compound & symmetry & system & functional & result \\
\hline
InK$_4$Br$_5$ & I4/m & - & HSE & lattice constant a 10.56 Å; lattice constant c 6.667 Å; density 2.994 g/cm³; mean distance to the nearest neighbour 3.329 Å; mean distance from Br to its 6 nearest neighbours 3.338 Å \\
rock-salt SnTe & Fm-3m & Na substituting for Sn, 1 in 16 & r²SCAN & lattice constant a 6.350 Å; mean distance from the doped site to its 6 nearest neighbours 3.197 Å; change in volume per atom -0.960 % \\
GaInSTe & Pm & - & GGA-PBEsol & lattice constant a 4.811 Å; lattice constant b 4.049 Å; lattice constant c 10.60 Å \\
FeCuI$_4$ & C2 & - & r²SCAN & lattice constant a 8.806 Å; lattice constant b 11.49 Å; lattice constant c 6.229 Å \\
Ge$_2$Si$_5$ & C2/m & - & HSE & lattice constant a 16.95 Å; lattice constant b 3.896 Å; lattice constant c 9.529 Å; density 3.253 g/cm³; mean distance to the nearest neighbour 2.369 Å; β of the conventional cell 112.0 ° \\
Ca4N2ClI & R-3m & - & HSE & lattice constant a 3.728 Å; lattice constant c 41.67 Å; density 3.482 g/cm³; mean distance to the nearest neighbour 2.632 Å; shortest distance between two atoms 2.466 Å \\
zinc-blende mercury(II) sulfide & - & As$_{\mathrm{Hg}}$ center, 1 in 27 & r²SCAN & lattice constant a 5.940 Å; mean distance from the doped site to its 4 nearest neighbours 2.500 Å; change in volume per atom 0.501 % \\
VMgO$_3$ & Cmcm & Co$_{\mathrm{Mg}}$ center, 1 in 6 & HSE & lattice constant a 5.268 Å; lattice constant b 10.07 Å; lattice constant c 5.222 Å; mean distance from the doped site to its 5 nearest neighbours 2.039 Å; change in volume per atom 0.227 % \\
Al$_2$Ga$_3$InN$_6$ & C222 & Zn$_{\mathrm{Al}}$ center, 1 in 4 & r²SCAN & lattice constant a 4.563 Å; lattice constant b 13.74 Å; lattice constant c 4.518 Å; mean distance from the doped site to its 4 nearest neighbours 2.021 Å; change in volume per atom 1.126 % \\
Pd$_5$Pt & C2/m & - & r²SCAN & lattice constant a 4.794 Å; lattice constant b 8.299 Å; lattice constant c 4.786 Å; density 13.45 g/cm³; mean distance to the nearest neighbour 2.755 Å; β of the conventional cell 109.5 ° \\
Cd4SiSe6 & Cc & - & r²SCAN & lattice constant a 12.97 Å; lattice constant b 7.438 Å; lattice constant c 12.96 Å \\
6H-BaRuO3 & P63/mmc & Ti substituting for Ru (site 2 of 2), 1 in 6 & r²SCAN & lattice constant a 5.737 Å; lattice constant c 14.08 Å; mean distance from the doped site to its 6 nearest neighbours 1.980 Å \\
VCuAg2Te4 & #111 & - & r²SCAN & lattice constant a 6.364 Å; lattice constant c 5.976 Å \\
PbMgKCs & Pm & Ga$_{\mathrm{Pb}}$ center, 1 in 12 & r²SCAN & lattice constant a 7.354 Å; lattice constant b 6.787 Å; lattice constant c 7.404 Å; mean distance from the doped site to its 2 nearest neighbours 2.713 Å; change in volume per atom -0.543 % \\
wurtz-stannite Cu$_2$MgSiS$_4$ & - & Mo$_{\mathrm{Mg}}$ center, 1 in 4 & HSE & lattice constant a 7.659 Å; lattice constant b 6.422 Å; lattice constant c 6.138 Å; mean distance from the doped site to its 4 nearest neighbours 2.416 Å; change in volume per atom -0.554 % \\
δ-hafnium(III) nitride & - & Rh$_{\mathrm{Hf}}$ center, 1 in 16 & GGA-PBEsol & lattice constant a 4.503 Å; mean distance from the doped site to its 6 nearest neighbours 2.329 Å; change in volume per atom 0.115 % \\
VTi$_3$O$_8$ & P2/m & N$_{\mathrm{O}}$ center (site 4 of 4), 1 in 32 & HSE & lattice constant a 4.573 Å; lattice constant b 2.950 Å; lattice constant c 9.130 Å; mean distance from the doped site to its 3 nearest neighbours 1.878 Å; change in volume per atom 1.177 % \\
Ta3Nb2Au & P4/mmm & - & r²SCAN & lattice constant a 3.354 Å; lattice constant c 9.537 Å \\
InCu$_2$LaO$_4$ & P$\bar{3}$m1 & - & HSE & lattice constant a 3.596 Å; lattice constant c 11.44 Å \\
Zn$_4$RhIrSi$_2$ & - & (11-20) film, about 8 Å thick & GGA-PBEsol & lattice constant a 6.980 Å; lattice constant b 8.182 Å; mean distance to the nearest neighbour 2.416 Å; height between the outermost atoms 6.154 Å \\
Ca$_2$SiS$_4$ (calcium thiosilicate) & Fddd & - & HSE & lattice constant a 7.460 Å; lattice constant b 12.05 Å; lattice constant c 15.11 Å; density 2.312 g/cm³; mean distance to the nearest neighbour 2.324 Å; shortest distance between two atoms 2.126 Å \\
β-magnesium molybdate & C2/m & Te$_{\mathrm{Mg}}$ center (site 2 of 2), 1 in 8 & HSE & lattice constant a 10.66 Å; lattice constant b 9.285 Å; lattice constant c 7.036 Å; mean distance from the doped site to its 6 nearest neighbours 2.382 Å; change in volume per atom 3.563 % \\
SrLiP & P4/nmm & - & r²SCAN & lattice constant a 4.369 Å; lattice constant c 6.837 Å \\
Rb$_2$TeAt$_6$ & I4/m & - & r²SCAN & lattice constant a 8.229 Å; lattice constant c 12.74 Å \\
BeSr$_3$N$_2$O & P4/mmm & Ga$_{\mathrm{Be}}$ center, 1 in 4 & r²SCAN & lattice constant a 3.782 Å; lattice constant c 8.588 Å; mean distance from the doped site to its 2 nearest neighbours 1.791 Å; change in volume per atom 2.130 % \\
Sr2GeO4 & P21/c & Fe substituting for Ge, 1 in 4 & r²SCAN & lattice constant a 5.894 Å; lattice constant b 7.253 Å; lattice constant c 10.99 Å; mean distance from the doped site to its 4 nearest neighbours 1.781 Å; change in volume per atom -0.078 % \\
SnZnCoO4 & #74 & - & GGA-PBEsol & lattice constant a 5.844 Å; lattice constant b 6.259 Å; lattice constant c 8.713 Å \\
zinc-blende tin monocarbide & - & - & r²SCAN & lattice constant a 5.051 Å \\
CuCoLa$_2$C & P4/mmm & Ag$_{\mathrm{Cu}}$ center, 1 in 6 & r²SCAN & lattice constant a 5.323 Å; lattice constant c 3.605 Å; mean distance from the doped site to its 8 nearest neighbours 3.259 Å; change in volume per atom 0.631 % \\
AlW$_5$Ta$_6$ & C2/m & Zr$_{\mathrm{W}}$ center (site 3 of 3), 1 in 10 & r²SCAN & lattice constant a 7.938 Å; lattice constant b 13.79 Å; lattice constant c 4.576 Å; mean distance from the doped site to its 14 nearest neighbours 3.034 Å; change in volume per atom 1.615 % \\
tetragonal CuKO & #139 & rubidium substituting for potassium, on 1 of 12 sublattice sites & r²SCAN & lattice constant a 9.282 Å; lattice constant c 5.519 Å; mean distance from the doped site to its 4 nearest neighbours 2.845 Å; change in volume per atom 1.001 % \\
Co$_9$YSi$_2$ & I4$_1$/amd & Al$_{\mathrm{Si}}$ center, 1 in 4 & r²SCAN & lattice constant a 9.584 Å; lattice constant c 6.430 Å; mean distance from the doped site to its 10 nearest neighbours 2.447 Å; change in volume per atom 0.784 % \\